DFT results

first activated complex in the rupture of the In-N bond of the InN model cluster InF$_{2}$(H$_{2}$O)-NHIn(OH)$_{2}$(H$_{2}$O) by the combined action of HF and H$_{3}$O⁺ in aqueous medium, 3 further explicit waters, etchant at 1 mol/L, its parts already together, a path on which the metal first binds the new group; at this point: In-F forms by B3LYP-D4/C-PCM → In-N distance (bond to the leaving group) 2.150 Å, magnitude of the imaginary frequency 111 cm-1, In-F distance (forming bond) 2.854 Å, angle between the forming bond and the bond to the leaving group 91 degrees
InN model cluster InF$_{2}$(H$_{2}$O)-NHIn(OH)$_{2}$(H$_{2}$O) at the second transition state of its indium–nitrogen bond scission by H$_{3}$PO$_{4}$ in aqueous medium, 3 further explicit waters, etchant at 1 mol/L, a path on which the metal first binds the new group; at this point: In-N breaks and H transfer by B3LYP-D4/C-PCM → In-N distance (bond to the leaving group) 3.024 Å, magnitude of the imaginary frequency 157 cm-1